Computed values

Formula, Symmetry, System, expt., Method, Result
HRhSe₂, #31, -, -, r²SCAN+D3(BJ), lowest Γ-point phonon frequency excluding acoustic modes (imaginary reported as negative) 55.04 cm-1
Ga₃Al₃N₂As₄, #156, -, -, DFT-r2SCAN, lowest Γ-point phonon frequency excluding acoustic modes (imaginary reported as negative) 46.09 cm-1
MgGa₂S₄ (magnesium thiogallate), #111, -, -, DFT-PBEsol, lowest Γ-point phonon frequency excluding acoustic modes (imaginary reported as negative) 97.68 cm-1; mean high-frequency relative permittivity 5.433; long-wavelength index of refraction (isotropic average) 2.331; birefringence (n_e − n_o) -0.124
SrCuO₆I, #149, -0.75% uniaxial strain along [1-100], -, HISS, lowest Γ-point phonon frequency excluding acoustic modes (imaginary reported as negative) 126.4 cm-1
RbN3, P4/mmm, -, -, DFT-PBEsol, lowest Γ-point phonon frequency excluding acoustic modes (imaginary reported as negative) 96.61 cm-1; mean high-frequency relative permittivity 2.535; long-wavelength index of refraction (isotropic average) 1.592; birefringence (n_e − n_o) 0.411
AgGa₃As₂S₂, #115, -, -, BLYP, lowest Γ-point phonon frequency excluding acoustic modes (imaginary reported as negative) 40.98 cm-1
B₂PAs, #122, -1.5% uniaxial strain along [110], -, r²SCAN+D3(BJ), lowest Γ-point phonon frequency excluding acoustic modes (imaginary reported as negative) 224.7 cm-1; mean high-frequency relative permittivity 9.090; long-wavelength index of refraction (isotropic average) 3.015
FrBe₂BO₃F₂, #155, -1% biaxial strain in the (0001) plane, -, DFT-PBEsol, lowest Γ-point phonon frequency excluding acoustic modes (imaginary reported as negative) 58.95 cm-1; mean high-frequency relative permittivity 2.423; long-wavelength index of refraction (isotropic average) 1.557; birefringence (n_e − n_o) -0.061
AlInW₂O₈, #164, -, -, PET-OMat-S (machine-learned potential), lowest Γ-point phonon frequency excluding acoustic modes (imaginary reported as negative) 28.43 cm-1
Sn₃Si₆C, #44, -, -, DFT-PBEsol, lowest Γ-point phonon frequency excluding acoustic modes (imaginary reported as negative) 52.90 cm-1
KBr (potassium bromide), #136, -, "KBr (Fm-3m): refractive index = 1.53 (infrared window); KBr (rock-salt, Fm-3m): electronic permittivity = 2.33 (square of optical refractive index)", DFT-PBEsol, lowest Γ-point phonon frequency excluding acoustic modes (imaginary reported as negative) 14.00 cm-1; mean high-frequency relative permittivity 2.036; long-wavelength index of refraction (isotropic average) 1.427; birefringence (n_e − n_o) 0.003
Sc₂InGaO₆, #164, -3% uniaxial strain along [0001], -, DFT-HSE06, lowest Γ-point phonon frequency excluding acoustic modes (imaginary reported as negative) 70.04 cm-1